Calculations on the first transition state in the aqueous cleavage of the Al-N bond of Al(OH)2(H2O)-NHAl(OH)2(H2O) (a cluster model of AlN) by H2O2 (keeping its O-O bond) (3 further explicit waters, etchant at 1 mol/L, a path on which the metal first binds the new group; at this point: Al-O forms and 2 H transfers) with ωB97M-V/SMD//B3LYP-D4 yield a Wiberg bond index (WBI) for the Al-N bond to the departing group of 0.46, an IAO partial charge of the central Al of 1.44 e, an IAO partial charge of the leaving nitrogen atom of -1.03 e and a Wiberg bond index of the forming Al–O bond of 0.33.

Calculations on the recoil ejection of F from the surface of fluorinated α-phase Al2O3(0001), 15.3 bridging fluorine atoms per square nanometre (50° off-normal (outward) kick at a random open azimuth to the topmost F with 2 F-Al bonds to the surface, 13.18 eV, one trajectory, 1.37 nm² cell, 0 K) with r2SCAN molecular dynamics yield a maximum attractive force on the departing F atom of 2.58 eV/Å, a height gained by the fluorine atom at the force maximum of 0.40 Å, a θ_exit (from the surface normal, as the F comes clear) of 35 degrees, a lateral kinetic energy of the F atom as it clears the surface of 0.63 eV, a slab kinetic energy at the moment of F escape of 1.67 eV and a greatest atomic displacement in the substrate at the instant the recoiling F escapes of 0.78 Å.

With r2SCAN+rVV10 with HSE06 band edges + a hydrogenic model with r2SCAN's band mass, we obtain for Al on Cd's site in zinc-blende CdTe [F-43m] (in the growth that favours it most, with chemical potentials relative to the elements of 0 eV for Al and -0.08 eV for Cd) (remark: not checked against measurements) a charge-state 0 formation energy (EF at the VB maximum) of 0.62 eV.

Calculations on an ordered monolayer of the carboxylic acid C12H24O3 (R-COOH → RCOO* + ½ H2, R = 11-hydroxyundecyl) on bare (110)-oriented tantalum surface (molecules packed at 3.72 per nm², 2 to a cell) with rev-vdW-DF2 (remark: this kind of calculation missed its lab check; a carboxylate has bent over, and binds through its carbon too) yield an adlayer thickness from the outermost atom of the uncoated surface to that of the adsorbates, disregarding hydrogen of 11.6 Å.

Calculations on one Ar atom in non-crystalline WO3 (at the bottleneck of one simulation cell, centered 2.71 Å from the nearest atom of the unperturbed glass, shortest guest–host contact Ar···O 2.97 Å) with PBE0-D3(BJ) on r2SCAN+rVV10 geometries (remark: not checked against measurements; a learned potential made the glass; its cells are open ones, with large voids; a lower path may be missing; the top is approximate, as no saddle converged) yield an activation energy of permeability (peak of the lowest-barrier path across the glass, gas-phase reference) of -0.09 eV and an energy barrier for diffusion along the easiest path through the glass (highest point minus lowest-energy site) of 0.17 eV.

With PBEsol on r2SCAN+rVV10 geometries, we obtain for a ferroelectric o-phase (Pca21) Hf0.5Zr0.5O2 (001) layer between two grounded Ta-terminated TaN (111) contacts (8 cation planes thick, ordered alloy, rock-salt TaN strained to fit the film, abrupt single-domain model, polarization counted from cubic fluorite, with 1/2 O added and 1/2 H added for each outermost cation at its top interface, polarized toward the top interface) (remark: not checked against measurements; an electrode reconstructed; an electrode reconstructed in the reference capacitor) an n-type Schottky barrier shift at the top interface with respect to the stoichiometric case of -0.48 eV.

With rev-vdW-DF2, we obtain for the reaction CH4* → CH3* + H* on Si-terminated MnP-type RhSi(011) (axes b < a < c) precovered with 8.8 CH3 per nm² (1.58 nm² surface supercell) (remark: this method missed its lab check on clean surfaces' barriers; the layer has a lower arrangement that the search missed; the barrier may be too high, as the path starts above the reactants' lowest state; counts from the reactant's rearranged layer; the top may be too high, as its layer is in a higher form than the reactant's; the search may have missed a lower arrangement of the layer; the barrier may be too low, as DFT didn't follow the whole path) a saddle-point energy with respect to the gaseous reactant of 1.78 eV and a transition-state destabilisation relative to the clean surface, both energies referenced to the gas (positive = less stable) of 0.78 eV.

Calculations on a Ge dangling bond (backed by two Ge and one Si) with N in place of the Ge near the interface of SiO2 on relaxed Si0.25Ge0.75(001) (0.5 Å from interface 2 on the Si0.25Ge0.75 side) with TASK (remark: one site in one model; one charge is only metastable; the same calculation in HSE06 missed its lab check) yield an ε(0/-1) − E_VBM, Si0.25Ge0.75 of 0.94 eV.

Calculations on the B-O bond-breaking reaction in wet etching of borosilicate glass (modeled as a B(OH)2-OSi(OH)3 cluster) by aqueous HF2⁻ (no added explicit waters, c(etchant) = 1 mol dm⁻³, via an associative pathway) with ωB97M-V/SMD//B3LYP-D4 (remark: this method missed its lab check; with so few waters the barrier may be far off) yield a Δ‡G at 25 °C (greatest increase from the reactants or any preceding local minimum) of 55.5 kJ/mol, a log10 of the reaction rate per bond in 1/s from the Eyring equation at 25 °C with 1 M etchant of 3.1 and a log10 k_Eyring (second order, per bond, k in L mol⁻¹ s⁻¹, dilute limit, 25 °C) of 5.3.

Calculations on adsorbed SiH2I2 on the Si-terminated (10-12) surface of TaSi2 at a preadsorbed Si coverage of 11.8 atoms nm⁻² (1.53 nm² surface supercell) with optB88-vdW//rev-vdW-DF2 (remark: the same calculation in rev-vdW-DF2 missed its lab check on clean surfaces; an adsorbed state may be short-lived; it may split as it lands; it binds differently on the clean surface) yield a change in adsorption energy relative to the clean surface (positive = weaker binding) of 0.32 eV.

With HSE06, we obtain for a single oxygen vacancy near the interface between (100)-oriented orthorhombic Hf0.5Zr0.5O2 and the amorphous Al2O3 beneath it (site 2.1 Å inside orthorhombic Hf0.5Zr0.5O2, counted from interface 1, coordinated to 2 Hf and 1 Zr) (remark: one site in one model; this method missed its lab check) a Hubbard U of the defect level, U_eff, with q = +1 as the middle charge state of 0.33 eV, a Hubbard U of the defect level, U_eff, with q = 0 as the middle charge state of 1.07 eV and a Hubbard U of the defect level, U_eff, with q = -1 as the middle charge state of -0.36 eV.

With transition-state theory on r2SCAN+rVV10 with RPBE's prefactor, we obtain for a single copper atom on the (100) face of iron (remark: this method missed its lab check on barriers) a per-path rate constant for hopping in the lowest-barrier direction at 25 °C of 29 s⁻¹, a per-path rate constant for hopping in the lowest-barrier direction at 100 °C of 4700 s⁻¹, a per-path rate constant for hopping in the lowest-barrier direction at 250 °C of 1.5e+06 s⁻¹ and a per-path rate constant for hopping in the lowest-barrier direction at 400 °C of 3.8e+07 s⁻¹.

With PBEsol on r2SCAN+rVV10 geometries, we obtain for a ferroelectric o-phase (Pca21) Hf0.5Zr0.5O2 (001) layer between two grounded Ti-terminated TiN (111) contacts (film of 8 cation layers, ordered alloy, rock-salt TiN strained to the film lattice, abrupt monodomain model, polarization zero in cubic fluorite, O deficit of 1/6 per outermost cation at the top interface, polarization pointing away from the top interface) (remark: not checked against measurements; the film became distorted at an interface) an out-of-plane internal field E_int in the film (positive if parallel to the polarization) of -2.6 MV/cm.

With DD-PBE0 on HSE06 geometries, we obtain for N on O's site next to interstitial Li in α-quartz SiO2 [P3221] (charge -1, spin 1/2, about C1 symmetry, nucleus: Si with 4 O at 1.60 to 1.62 Å, 3.14 Å from the atom with the most spin) (remark: this charge is never the stable one; the isotropic part lacks core polarization) an A_iso(²⁹Si) of -25.2 MHz and an axial spin-dipolar term b of the ²⁹Si A-tensor (A∥ = a_iso + 2b) of -1.33 MHz.

Calculations on a C atom (in CHO2; bonded to H and 2 O) of reacted HCOOH (split into CHO2 (on Y) and H (on O)) on adsorbate-free Y2O3(111) in the bixbyite structure (0.52 nm⁻² coverage) with PBEsol ΔSCF on r2SCAN+rVV10 geometries (remark: its lab check passed, but had no case like this; other products may be lower; less sure, as electrons probably drifted into a level that the hole pulls down) yield a C 1s core-level binding energy (CLBE, from the surface's pre-adsorption vacuum level, aligned to one measured peak) of 293.30 eV.

With HSE06, we obtain for Cr incorporated on the Ti sublattice in anatase titanium dioxide [I41/amd] (μ_tot(q = +1) = 1 μB, μ_tot(q = 0) = 2 μB) a (+1/0) thermodynamic transition level above the valence band edge of 1.23 eV and a (+1/0) thermodynamic transition level below the conduction band edge of 2.45 eV.

With HSE06, we obtain for a vacant Ge site near the interface between a pseudomorphic Si0.5Ge0.5 layer and its Si(001) substrate (7.7 Å deep in Si0.5Ge0.5 from interface 1, site coordinated by 3 Ge and 1 Si) (remark: one site in one model; one charge is only metastable; a nearby site is lower; a lower state of another sort isn't counted; this method missed its lab check) an ε(+1/0) − E_VBM, Si0.5Ge0.5 of -0.39 eV, a distance below the Si0.5Ge0.5 CBM of the Fermi level at which charge states +1 and 0 have equal formation energy of 1.12 eV, a trap energy ET − EV for the +1/0 transition, referenced to the Si valence band of 0.13 eV and a (+1/0) charge transition level below the CBM of Si of 1.00 eV.

Calculations on Cu(cyclo[CCH2CH2CHCHCH2CH2CH])(hfac) adsorbed on Al/Cu-terminated θ-CuAl2(101) (hfac: hexafluoroacetylacetonate) with optB88-vdW//rev-vdW-DF2 (remark: the same calculation in rev-vdW-DF2 missed its lab check) yield a reaction energy of formation from solid copper and the gases CH4, H2O, HF and H2 of 15.21 eV.

Calculations on intact adsorbed tBuNH2 on hydroxylated monoclinic HfO2(-111), with 2.3 terminal OH and 2.3 bridging OH per nm² (coverage 0.76 per nm²) with r2SCAN on r2SCAN+rVV10 geometries yield a vacuum-level shift upon adsorption (vs. the adsorbate-free surface) of -0.55 eV.

Calculations on a surface Ni atom (bonded to H and 4 Si, and to Si of the adsorbate; 0.2 Å above the adsorbate-free surface's top heavy atom) beside intact adsorbed SiH2(NEt2)2 on NiSi(010) (clean surface, Pnma indexing, b = shortest axis) (0.44 nm⁻² coverage) with r2SCAN+rVV10 (remark: the thin slab distorts; the surface is metastable, as it has a lower form) yield a length of the Ni–H bond of 1.59 Å, a min. Ni-Si bond distance of 2.24 Å, a longest Ni-Si bond distance of 2.39 Å and a surface–adsorbate Ni–Si bond length of 2.23 Å.

With rev-vdW-DF2, we obtain for SiHBr3 adsorbed on the (110) facet of Mo5Si3 with Si as the terminating layer (remark: this method missed its lab check) an Ead (negative = bound) of -0.53 eV and a formation energy w.r.t. HBr(g) + SiH4(g) + H2(g) of -2.82 eV.

With PBEsol ΔSCF on r2SCAN+rVV10 geometries, we obtain for a C atom (bonded to 3 H and N) of intact adsorbed HNEtMe on bare (0001)-oriented ruthenium surface (0.99 nm⁻² coverage) (remark: its lab check passed, but had no case like this) a BE(C 1s) relative to the Fermi edge with single-line experimental calibration of 285.46 eV.

Calculations on H_i point defect near the interface of a-HfO2 on a-Al2O3 (z = 1.1 Å into a-Al2O3 (z = 0 at interface 1), nearest bonded atoms 1 O at q = +1, 1 Al and 1 Hf at q = -1) with HSE06 (remark: one site in one model; its depth differs with its charge) yield a net spin polarization N↑ − N↓ in charge state +1 of 0.00 Bohr magnetons, a closest-neighbor bond length of the H atom, to O, charge state +1 of 0.982 Å and a partial charge of the hydrogen atom from intrinsic atomic orbitals, charge state +1 of 0.36 e.

Calculations on the TaC(100)-supported Pd_5 cluster (bare support) (unreacted on the surface) with RPBE (remark: the same calculation in r2SCAN+rVV10 missed its lab check) yield an energy difference between heaped or upright and flat-lying structures (former minus latter) of -0.20 eV.